DFT results

silicon tetrahydride [I$\bar{4}$3m] ((111) plane strained biaxially by -2.4%) was studied in r2SCAN+D3(BJ) (remark: doubtful), where its directionally averaged hole effective mass (harmonic mean) equals 1.278 m₀.
GeSi$_{11}$ [P31m] was studied in DFT (PBEsol) (remark: doubtful: the gap is so narrow that the bands may be inverted), where its directionally averaged hole effective mass (harmonic mean) equals 0.251 m₀.
titanium orthosilicate [Pmmm] was studied in mBJ, where its directionally averaged hole effective mass (harmonic mean) equals 2.266 m₀.
C$_{10}$H$_{4}$N$_{2}$S$_{2}$ [P$\bar{1}$] ((010) plane strained biaxially by +0.5%) was studied in DFT-LDA, where its directionally averaged hole effective mass (harmonic mean) equals 2.118 m₀.
Within DFT (PBEsol), WMg$_{3}$O$_{6}$ [R3] is found to have a directionally averaged hole effective mass (harmonic mean) of 1.904 m₀, a Hill shear modulus of 80.94 GPa, a VRH-averaged elastic modulus E of 206.6 GPa, an elastic stiffness coefficient c$_{11}$ of 279.9 GPa and an elastic stiffness coefficient c$_{12}$ of 113.6 GPa.
C$_{10}$H$_{5}$ClS$_{3}$ [P$\bar{1}$] was studied in rVV10, where its directionally averaged hole effective mass (harmonic mean) equals 3.383 m₀.
HfSrTeO$_{6}$ [P312] was studied in mTASK (remark: doubtful), where its directionally averaged hole effective mass (harmonic mean) equals 5.437 m₀.
Na2MnSnTe4 [P-4] was studied in TASK (remark: doubtful), where its directionally averaged hole effective mass (harmonic mean) equals 6.971 m₀.
TlBa$_{2}$PCl$_{2}$ [P$\bar{6}$m2] ((0001) plane strained biaxially by +3%) was studied in MS2 (remark: doubtful), where its directionally averaged hole effective mass (harmonic mean) equals 3.168 m₀.
Zn$_{2}$PbCs$_{2}$S$_{4}$ [C2/m] (under biaxial strain of +1.6% in the (001) plane, other dimensions fixed) was studied in r2SCAN-L, where its directionally averaged hole effective mass (harmonic mean) equals 1.333 m₀, its E(ε) − E(0) equals 2.707 meV atom⁻¹ and its average of the two in-plane principal stresses (tension taken as positive) equals 1.204 GPa.
Within rev-vdW-DF2, a nanosheet of Pb$_{2}$SeTe is found to have a directionally averaged hole effective mass (harmonic mean) of 0.138 m₀.
Within mTASK, Pb3CdSSe3 [Imm2] is found to have a directionally averaged hole effective mass (harmonic mean) of 0.255 m₀.
C$_{10}$H$_{4}$F$_{3}$NO$_{2}$S [P2$_{1}$/c] (at a pressure of 6 GPa) was studied in TASK (remark: doubtful), where its directionally averaged hole effective mass (harmonic mean) equals 4.219 m₀.
Within TM, CaMgOS [P63mc] is found to have a directionally averaged hole effective mass (harmonic mean) of 0.755 m₀.
Within HSE06+D3(BJ), C$_{40}$H$_{42}$ [P$\bar{1}$] (at a pressure of 1 GPa) (remark: doubtful) is found to have a directionally averaged hole effective mass (harmonic mean) of 2.850 m₀.
Within r2SCAN+D3(BJ), C$_{12}$H$_{10}$Cl$_{2}$ZnN$_{2}$O$_{4}$ [P$\bar{1}$] (remark: doubtful) is found to have a directionally averaged hole effective mass (harmonic mean) of 1.512 m₀.
Within AM05, Ag$_{3}$Na$_{3}$As$_{2}$ [R$\bar{3}$m] is found to have a directionally averaged hole effective mass (harmonic mean) of 0.268 m₀.
Within rev-vdW-DF2, Pb5GeO8 [P-1] (+2% biaxial strain in the (001) plane, other dimensions held) (remark: doubtful) is found to have a directionally averaged hole effective mass (harmonic mean) of 2.246 m₀.
Within r2SCAN meta-GGA, In2ZrBr2I4 [C2/m] (remark: doubtful) is found to have a directionally averaged hole effective mass (harmonic mean) of 0.762 m₀.
Within HSE06 hybrid DFT, GaAlP$_{2}$Te$_{4}$Se$_{4}$ [P1] (remark: doubtful) is found to have a directionally averaged hole effective mass (harmonic mean) of 0.506 m₀.
Al2SiO5 [Pnnm] (+3.6% shear strain between [100] and [001]) was studied in optPBE-vdW, where its directionally averaged hole effective mass (harmonic mean) equals 3.300 m₀.
Within DFT (PBEsol), Sn$_{2}$Mg$_{2}$P$_{3}$As [C2] is found to have a directionally averaged hole effective mass (harmonic mean) of 0.228 m₀, a Hill shear modulus of 24.66 GPa, a VRH-averaged elastic modulus E of 64.77 GPa, a VRH Poisson's ratio of 0.313 and a longitudinal acoustic velocity (polycrystalline average) of 4.950 km/s.
Within r2SCAN meta-GGA, YBi$_{2}$S$_{4}$Cl [C2/m] (at a pressure of 1.5 GPa) is found to have a directionally averaged hole effective mass (harmonic mean) of 0.801 m₀.
Within r2SCAN meta-GGA, AuLa$_{5}$S$_{8}$ [I$\bar{4}$] is found to have a directionally averaged hole effective mass (harmonic mean) of 0.967 m₀.